Calculated properties

We ran WC on a (001)-oriented surface of KHgSe [C2/m] (film thickness 14.5 Å) and found that its EA is 2.5 eV. We ran GGA-PBEsol on a (010)-oriented film of copper indium sulfide (roughly 8 angstroms thick, using the ordered phase's crystallographic axes) and found that its EA is 4.4 eV. We ran r2SCAN+rVV10 on a (10-10)-oriented surface of ScGaO3 [P63/mmc] (film thickness 5.7 Å) and found that its EA is 4.2 eV. When a (100)-oriented surface of potassium hydrosulfide [Cmcm] (film thickness 4.6 Å) is calculated with GGA-PBEsol, the EA is 1.5 eV. When the (11-20) surface of Hf2CN4 [P-3m1] (5.3 Å film) is calculated with GGA-PBEsol, the EA is 3.3 eV. When a (010)-oriented surface of K3BiO4 [P-1] (film thickness 12.3 Å) is calculated with DFT-LDA, the EA is 3.8 eV. When the (110) surface of Al2GeSe [I-42d] (8.1 Å film) is calculated with GGA-PBEsol, the EA is 4.3 eV. When a (110)-oriented surface of protactinium tetrachloride [I41/amd] (film thickness 8.8 Å) is calculated with r²SCAN, the EA is 5.8 eV. When the (101) surface of HfGeO4 [I41/a] (8.8 Å film) is calculated with vdW-DF3-opt1, the EA is 3.1 eV. When a (010)-oriented surface of RbCl2F [Cm] (film thickness 6.9 Å) is calculated with DFT-LDA, the EA is 3.9 eV. When the (001) surface of Sc2TiO5 [Cmcm] (15.0 Å film) is calculated with r2SCAN+D3(BJ), the EA is 4.1 eV. We ran r2SCAN+rVV10 on a (110)-oriented surface of lanthanum dititanate [C2/m] (film thickness 17.3 Å) and found that its EA is 2.0 eV.